Computed values

At the PBEsol ΔSCF on r²SCAN+rVV10 geometries level, a surface Ru atom (bonded to 9 Ru, and to Si of the adsorbate; level with the adsorbate-free surface's top heavy atom) beside reacted SiCl4 (split into Cl3Si (on Ru) and Cl (on Ru)) on adsorbate-free Ru (0001) facet (surface coverage 0.99 nm⁻²) (remark: its lab check passed, but had no case like this; other products may be lower) shows a core-level Ru 3d5/2 binding energy (from the Fermi level, calibrated to one measured line) of 279.61 eV and a core-level Ru 3d5/2 binding-energy shift (relative to the substrate's own line) of -0.38 eV.

At the DFT-r2SCAN level, a Ga atom (bonded to 6 O; 2.42 Å from the defect) at interstitial H (charge -1; as a hydroxyl; nearest metals Ga at 2.4 Å, In at 2.4 Å, Zn at 2.5 Å, Zn at 2.7 Å and In at 3.1 Å) in amorphous multicomponent oxide with In, Ga and Zn cations in a mole ratio of 2:2:1 (remark: not checked against measurements; a learned potential made the glass; metals trap two of the electrons, and in HSE06 such forms are almost never as stable as charge +1; includes a lasting rearrangement of the glass; without the cell's charged background, about 0.2 eV higher per unit of positive charge; with the core hole its sign may differ) shows an initial-state Ga 1s binding-energy shift (relative to its element's mean in the defect-free film) of -0.30 eV and an initial-state Ga 1s binding-energy shift (relative to the same atom without the defect) of 0.02 eV.

According to r²SCAN + transition-state theory with r²SCAN vibrations, the Ru vacancy on Ru/Si-terminated Pnma Ru2Si(010) (unreconstructed surface) (remark: this method missed its lab check on pure metals' adatoms; a lower path may exist; may include the magnetism of the slab's underside; uses lower magnetic states in which it wasn't relaxed; this ideal face wouldn't be stable in equilibrium) has a log10 of the defect's own diffusion coefficient in cm²/s at 300 °C (along [100]) of -15.3, a log10 of the surface mass-transport diffusivity δD in cm³/s at 100 °C (along [100], stoichiometric crystal) of -40.8, a log10 of the surface mass-transport diffusivity δD in cm³/s at 300 °C (along [100], stoichiometric crystal) of -30.0 and a log10 of the surface mass-transport diffusivity δD in cm³/s at 400 °C (along [100], stoichiometric crystal) of -27.0.

According to r²SCAN + defect scattering theory, the V$_{\mathrm{Zr}}$ defect in Al$_{3}$Zr [No. 221] (remark: not checked against measurements) has a residual resistivity in the dilute limit of 10.3 μΩ cm per at.%.

At the r²SCAN+rVV10 level, the reaction C5HF6O2* + H2 → Hhfac + H* at a full inhibitor layer of hexafluoroacetylacetone (enol) (bound by Hhfac + OH* → C5HO2F6* + H2O; 0.7 per nm²) on methylated a-SiO$_{2}$ slab modeling SiOCH, bearing 2.8 Si-CH$_{3}$ groups and 1.4 OH groups per nm² (cell footprint 1.45 nm²) (remark: one patch of a glass that a learned potential made; the slab may have a lower form) shows a H-O distance at the transition state (a bond that the reaction forms) of 1.05 Å, a H-Si distance at the transition state (a bond that the reaction forms) of 1.53 Å, a H-H distance at the transition state (a bond that the reaction breaks) of 1.18 Å, a O-Si distance at the transition state (a bond that the reaction breaks) of 1.92 Å, a lower bound on the transition state's imaginary frequency of 46 cm-1 and a zero-point correction to the transition-state energy (relative to the separated reactants) of 0.23 eV.

According to DD-PBE0, oxygen vacancy (V_O) in amorphous indium gallium zinc oxide with In:Ga:Zn = 5:1:3 (realization no. 1 of the 168-atom cell) (remark: a learned potential made the glass; not checked against measurements; a lower path may be missing) has a long-range migration barrier from the deepest site (charge +2) of 1.23 eV.

At the HSE06 on r²SCAN geometries level, a Ga atom (neighbours O at 1.84, 1.85, 1.87 and 1.87 Å; nearest metal Ga at 2.89 Å; 4.46 Å from the defect) at an O vacancy (charge +1; the missing O was bonded to 3 Ga; nearest metals Ga at 1.9 Å, Ga at 2.3 Å, Zn at 2.8 Å, Ga at 3.0 Å and Zn at 3.4 Å) in amorphous Ga-Zn oxide (Ga:Zn = 1:1) (remark: a learned potential made the glass; this form is never the stable one in HSE06) shows a net s spin on the atom (in its PAW sphere) of 0.003 electrons, a net p spin on the atom (in its PAW sphere) of 0.003 electrons and a net d spin on the atom (in its PAW sphere) of 0.000 electrons.

According to r²SCAN-D4//ωB97X-D3(BJ), the gas-phase ion-pair formation e⁻ + RuI(CO)3 → RuI(CO)2⁻ + CO⁺ + e⁻ (remark: not checked against measurements) has a thermochemical threshold energy at 0 K of 12.51 eV.

According to harmonic transition-state theory on r²SCAN+rVV10//rev-vdW-DF2, the elementary step Co(CH$_{3}$)Cl* + H* → CoCl* + CH$_{4}$* on Al/Co-terminated CoAl(110) (remark: the same calculation in rev-vdW-DF2 missed its lab check on barriers; the energy of spin polarization is rev-vdW-DF2's; the saddle is only one stage's, and another may be higher; DFT didn't follow the whole path; the slab's lower magnetic state isn't used) has a log10 of the forward rate constant in s⁻¹ (200 °C, per site at unit coverages) of 5.4, a log10 of the forward rate constant in s⁻¹ (300 °C, per site at unit coverages) of 6.9 and a log10 of the forward rate constant in s⁻¹ (400 °C, per site at unit coverages) of 7.9.

At the DFT-r2SCAN level, substitutional N at the O site in a-InGaZnO with In:Ga:Zn = 2:1:1 (on O site, pre-defect bond distances 1.94 Å to Zn and 2.12/2.14/2.19 Å to In, E$_{C}$ − E$_{F}$ = 0, w.r.t. ½N$_{2}$ and ½O$_{2}$) (remark: a learned potential made the glass; not checked against measurements, and a related check on crystals missed; a single hole may be bound too weakly; one site in one model) shows a formation energy (charge 0) of 4.95 eV.

According to r²SCAN+rVV10, atomic N adsorbed on Si(111), with one CH3 on each top Si atom (coverage of 0.87 nm⁻²) (remark: a bond of the surface opens) has a deformation energy of the surface of 2.66 eV, an interaction energy of the deformed adsorbate and surface of -6.47 eV, a nonlocal dispersion term of the adsorption energy of -0.10 eV, a zero-point energy change on adsorption of 0.11 eV and a highest harmonic wavenumber of the adsorbate of 909 cm-1.

According to PBEsol ΔSCF on r²SCAN+rVV10 geometries, a surface Cu atom (bonded to 9 Cu, and to F of the adsorbate; 0.1 Å above the adsorbate-free surface's top heavy atom; one of 3 alike) beside intact adsorbed GeF4 on adsorbate-free Cu (111) facet (surface coverage 1.14 nm⁻²) (remark: its lab check passed, but had no case like this; at best metastable, as a reacted form is lower) has a core-level Cu 2p3/2 binding energy (from the Fermi level, calibrated to one measured line) of 932.33 eV and a core-level Cu 2p3/2 binding-energy shift (relative to the substrate's own line) of -0.48 eV.